Computed values

crystal, theory, result
a Σ19(331) grain boundary in Rh with Cl for its roomy atom, PET-MAD (a learned potential), average segregation energy per defect -2.00 eV; grain boundary energy (GBE) -0.825 J m⁻²; GB expansion e_GB 1.21 Å
Cu Σ3(110) twist GB with S_Cu (tight site), PET-MAD (a learned potential), average segregation energy per defect -0.595 eV; grain boundary energy (GBE) 0.416 J m⁻²; GB expansion e_GB 0.691 Å
Σ17(410) grain boundary in Cu with C in hole 2 and its roomy atom taken out, PET-MAD (a learned potential), average segregation energy per defect -0.346 eV; grain boundary energy (GBE) 1.26 J m⁻²; GB expansion e_GB 0.696 Å
a (10-15) grain boundary in Ru with S in hole 3 and S for its roomy atom, PET-MAD (a learned potential), average segregation energy per defect -0.981 eV; grain boundary energy (GBE) 0.724 J m⁻²; GB expansion e_GB 0.943 Å
Mo Σ17(410) GB (configuration 2) with C interstitials in positions 1 and 2 and O substituting for Mo at the compressed site, PET-MAD (a learned potential), average segregation energy per defect -2.07 eV; GB expansion e_GB 0.499 Å
Mo Σ13(510) GB (2× supercell) with co-segregated interstitial S (site 1) and interstitial O (site 2), r²SCAN, average segregation energy per defect -2.83 eV; grain boundary energy (GBE) 0.167 J m⁻²; GB expansion e_GB 0.560 Å; area-specific resistance 0.9481 fΩ m²
Mo Σ3(110) twist GB with S_Mo (tight site), PET-MAD (a learned potential), average segregation energy per defect -0.824 eV; grain boundary energy (GBE) 0.0267 J m⁻²; GB expansion e_GB 0.669 Å
"Mo Σ3(111) GB + C_i (site 1, 3× cell)", PET-MAD (a learned potential), average segregation energy per defect -1.57 eV; GB expansion e_GB 0.272 Å
"a (10-13) grain boundary in Ru, second form, with C in hole 1 and C for its roomy atom", PET-MAD (a learned potential), average segregation energy per defect 0.339 eV; GB expansion e_GB 0.860 Å
Rh Σ27(115) with Cl_i at GB site 1 and O_i at GB site 3, PET-MAD (a learned potential), average segregation energy per defect -0.76 eV; grain boundary energy (GBE) -0.0365 J m⁻²; GB expansion e_GB 1.36 Å
"Σ11(113) grain boundary in Ir with O in hole 2 and F for its roomy atom and B for its tight atom, in a 2-fold cell", PET-MAD (a learned potential), average segregation energy per defect -0.978 eV; grain boundary energy (GBE) -1.46 J m⁻²; GB expansion e_GB 1.46 Å
"(10-11) grain boundary in Ru with O at interstitial site 1, in a 4-fold supercell", PET-MAD (a learned potential), average segregation energy per defect -0.699 eV; GB expansion e_GB 0.186 Å
2-fold supercell of the Σ11(332) molybdenum grain boundary with one atom removed from the large-volume site, PET-MAD (a learned potential), average segregation energy per defect -0.271 eV; GB expansion e_GB 0.378 Å
"Mo Σ3(112) GB (O_i at site 2, O_Mo at the tight site, 2× cell)", "r2SCAN (relaxing)", average segregation energy per defect -1.56 eV; grain boundary energy (GBE) -1.46 J m⁻²; GB expansion e_GB 0.694 Å
a Σ5(210) grain boundary in Co with B in hole 1 and B for its roomy atom, PET-OMATPES (a learned potential), average segregation energy per defect -1.75 eV; grain boundary energy (GBE) -2.57 J m⁻²; GB expansion e_GB 0.860 Å
"Cu Σ3(111) GB + O_i (site 3, 3× cell)", PET-MAD (a learned potential), average segregation energy per defect -0.245 eV; grain boundary energy (GBE) -0.216 J m⁻²; GB expansion e_GB 0.589 Å